| crystal | case | method | remark | result |
|---|---|---|---|---|
| Mo(CH3C(O)CHC(CH2)O)(acac) adsorbed on Mo(321) | acac: acetylacetonate | rev-vdW-DF2 | - | nearest-neighbour distance from adsorbate Mo to surface Mo 2.59 Å; shortest C-Mo distance (adsorbate C, surface Mo) 2.29 Å; shortest O-Mo distance (adsorbate O, surface Mo) 2.06 Å; r_max(C–C), adsorbate-internal bonds 1.53 Å; d_max(Mo-O) within the adsorbate 2.10 Å; d_max(C-O) within the adsorbate 1.43 Å |
| MoF6 adsorbed on bare β-Mo2N(001) | coverage 0.69 per nm², intact | vdW-DF2 | partly dissociated, with a bond stretched by over 18%; the surface is metastable, as it has a lower form | nearest adsorbate Mo–surface Mo bond distance 2.70 Å |
| MoBr adspecies on the Si termination of Mo₃Si(110) | - | rev-vdW-DF2 | - | nearest-neighbour distance from adsorbate Mo to surface Mo 2.44 Å; shortest Mo-Si distance (adsorbate Mo, surface Si) 2.54 Å; adsorbate Mo–Br bond length 2.43 Å |
| surface-bound MoOCl on (10-11)-oriented hexagonal MoSi₂ with silicon termination | - | rev-vdW-DF2 | - | nearest-neighbour distance from adsorbate Mo to surface Mo 2.38 Å; shortest Mo-Si distance (adsorbate Mo, surface Si) 2.42 Å; shortest Cl-Si distance (adsorbate Cl, surface Si) 2.39 Å; shortest O-Si distance (adsorbate O, surface Si) 1.70 Å; shortest O-Mo distance (adsorbate O, surface Mo) 2.18 Å; adsorbate Mo–Cl bond length 2.50 Å |